{"compound": "BaPd7ClF15", "space_group": "R3", "method": "r2SCAN0", "computed band gap [eV]": 3.88}
{"compound": "MgNiPt5Au3", "space_group": "Pmm2", "system": "(001) surface, slab: large", "method": "r2SCAN meta-GGA", "adsorption energy of H2O by r2SCAN [eV]": -0.30}
{"compound": "β-B2HfO5", "method": "r2SCAN meta-GGA", "magnetic moment [μB/atom]": 0.00}
{"compound": "HMg3Ti2", "space_group": "P63/mmc, No. 194", "system": "spin polarization neglected", "method": "r2SCAN meta-GGA", "volume [Å³/atom]": 16.9}
{"compound": "Mg7Y", "space_group": "P-43m, No. 215", "method": "r2SCAN meta-GGA", "density [g/cm³]": 2.22, "cohesive energy [eV/atom]": 2.01, "states at Fermi level [per eV per atom]": 0.656}
{"compound": "AsCa2LaO12Si2Zn2", "space_group": "I41/acd, No. 142", "method": "r2SCAN meta-GGA", "bulk modulus [GPa]": 140}
{"compound": "ordered CsTe0.5Se1.5", "space_group": "P-3, No. 147", "method": "r2SCAN+rVV10", "computed least direct gap [eV]": 2.34}
{"compound": "Bi4Hg2Pd2Pt3 (0001)", "space_group": "R-3m, No. 166", "method": "RPBE", "adsorption energy of O by RPBE [eV]": 2.09, "adsorption energy of OOH by RPBE [eV]": 3.94, "adsorption energy of O less that of OOH by RPBE [eV]": -1.86}
{"compound": "NaGaO2 (sodium gallate)", "space_group": "Pna21, No. 33", "system": "H interstitial", "method": "the study of a defect in HSE06 (on r2SCAN+rVV10's structures)", "defect's acceptor level by HSE06, above the valence-band top [eV]": 4.25, "defect's deepest level by HSE06, from the nearer band edge [eV]": 0.44, "interstitial hydrogen's donor level below the conduction-band bottom, by HSE06 [eV]": 0.44}
{"compound": "SrPd", "space_group": "Fm-3m", "method": "r2SCAN+rVV10", "bulk modulus [GPa]": 39}
{"compound": "BiOsSe (0 1 0)", "space_group": "P21/c, No. 14", "method": "r2SCAN meta-GGA", "surface energy [J/m2]": 0.98}
{"compound": "vanadium dioxide(M1)", "space_group": "P21/c, No. 14", "system": "(0 1 1) slab", "lab value": "VO2 (P21/c): work function 4.81 eV", "method": "r2SCAN meta-GGA", "work function [eV]": 5.76}